First-principles data

Within r2SCAN, a Ga atom (bonded to 4 O; 3.00 Å from the defect) at an O vacancy holding one H (charge +1; as H on metal; the missing O was bonded to 2 In, 1 Ga and 1 Zn; nearest metals In at 2.0 Å, Zn at 2.1 Å, Ga at 2.2 Å, In at 2.8 Å and Zn at 3.2 Å) in InGaZnO₄ (amorphous) (remark: such values missed their lab check; a learned potential made the glass) is found to have a C_Q (e²qQ/h) of ⁷¹Ga of 18.4 MHz and a quadrupolar asymmetry parameter η_Q of 0.45.